When ZnMnGe2O6 [P2_1/c] is calculated with r2SCAN+U, the volume per atom is 12.2 A^3/atom. When aluminum telluride [Cc] is calculated with r2SCAN+rVV10, the volume per atom is 31.7 A^3/atom. When Cs2SnSe2S [C2/m] is calculated with r2SCAN+rVV10, the volume per atom is 38.3 A^3/atom. We ran DFT-r2SCAN on Ce6O5N [C2/m] and found that its volume per atom is 15.9 A^3/atom. We ran DFT-r2SCAN on Ni3Cu2 [R-3m] and found that its volume per atom is 10.8 A^3/atom. We ran r2SCAN+rVV10 on RbCrP2Se4S3 [C2] and found that its volume per atom is 25.7 A^3/atom. We ran DFT-r2SCAN on MnPdS4 [Imma] and found that its volume per atom is 19.4 A^3/atom. When LaGaGe2 [P4/mmm] is calculated with DFT-r2SCAN, the volume per atom is 21.9 A^3/atom.